DFT results

crystal; space group; theory; average volume per atom [A^3/atom]
VW₂GeSi₅; #42; MACE-MPA-0 (machine-learned potential); 13.6
BV₂; #164; DFT-PBEsol; 11.1
ordered Sn₀.₆Si₀.₁Ge₀.₃; #44; DFT-PBEsol; 29.1
inverse Heusler Fe₂CoSi; #216; r²SCAN+rVV10; 10.7
ordered GaTe₀.₅Se₀.₅; #186; r²SCAN+D3(BJ); 27.4
NbW; #129; MACE-MPA-0 (machine-learned potential); 17.1
BaAg₂SiSe₂Te₂; #5; DFT-r2SCAN; 29.4
Mn₄PSb₂As; #6; DFT-PBEsol; 15.1